rhombohedral HoAl₃ in R3̄m | r2SCAN, from the optical spectrum | plasma frequency of the conduction electrons 4.01 eV
cubic YHfN₂ in Fd3̄m | r2SCAN, from the optical spectrum | plasma frequency of the conduction electrons 5.75 eV
tetragonal Na₄AgAu in P4/mcc | r2SCAN+rVV10, from the optical spectrum | plasma frequency of the conduction electrons 5.78 eV
Ca6Ta7N14 in R-3 | r2SCAN, from the optical spectrum | plasma frequency of the conduction electrons 3.45 eV
rhombohedral NdScTe₂ in R3̄m | r2SCAN, from the optical spectrum | plasma frequency of the conduction electrons 4.70 eV
rhombohedral NaLiY₃Te₂Se₃ in R3m | r2SCAN+rVV10, from the optical spectrum | plasma frequency of the conduction electrons 2.40 eV
KTl15Bi4 in P4/mmm | r2SCAN+rVV10, from the optical spectrum | plasma frequency of the conduction electrons 3.40 eV
rhombohedral Rb₁₁Ag₃O₅ in R3m, wavelength: 633, thickness: 10 | r2SCAN, from the optical spectrum | plasma frequency of the conduction electrons 2.40 eV
trigonal Sc₂HfSe₆ in P3̄1m | r2SCAN+rVV10, from the optical spectrum | plasma frequency of the conduction electrons 3.38 eV
cubic K₆ThB₄₈ in Pm3̄m | r2SCAN, from the optical spectrum | plasma frequency of the conduction electrons 3.82 eV
trigonal Sr₃Pd₂Cu in P3̄m1 | r2SCAN, from the optical spectrum | plasma frequency of the conduction electrons 4.54 eV
tetragonal BaSrF in P4/nmm | r2SCAN, from the optical spectrum | plasma frequency of the conduction electrons 2.15 eV
rhombohedral Li₁₉Cu₂Zn₃Si₈ in R3m | r2SCAN, from the optical spectrum | plasma frequency of the conduction electrons 3.27 eV
Li3In3Ge2 in P63/mcm | r2SCAN, from the optical spectrum | plasma frequency of the conduction electrons 6.34 eV
orthorhombic Pd₂PtAl₆ in Immm | r2SCAN, from the optical spectrum | plasma frequency of the conduction electrons 7.40 eV
orthorhombic Rb₂Nb₃W₃O₁₄F₄ in Pmm2 | r2SCAN, from the optical spectrum | plasma frequency of the conduction electrons 2.55 eV
Zr2NTe2 in P-3m1 | r2SCAN, from the optical spectrum | plasma frequency of the conduction electrons 3.41 eV
rock-salt silicon carbide in Fm3̄m, wavelength: 633, thickness: 10 | r2SCAN, from the optical spectrum | plasma frequency of the conduction electrons 2.77 eV
tetragonal Ca₃YCu₄O₈ in I4/mmm | r2SCAN, from the optical spectrum | plasma frequency of the conduction electrons 2.90 eV
trigonal La₄Nb₄W₅O₂₇ in P3̄c1, wavelength: 633, thickness: 10 | r2SCAN, from the optical spectrum | plasma frequency of the conduction electrons 3.91 eV
orthorhombic Sc₃As₂S in Immm | r2SCAN+rVV10, from the optical spectrum | plasma frequency of the conduction electrons 4.30 eV
monoclinic Ca₄ZrN₃ in P2₁/m, wavelength: 633, thickness: 10 | r2SCAN, from the optical spectrum | plasma frequency of the conduction electrons 1.86 eV
Sr3Ag8TiNb3O13 in P-1, wavelength: 633, thickness: 10 | r2SCAN+rVV10, from the optical spectrum | plasma frequency of the conduction electrons 3.26 eV
hexagonal Sc₄SiN₃ in P6₃/mmc | r2SCAN, from the optical spectrum | plasma frequency of the conduction electrons 3.30 eV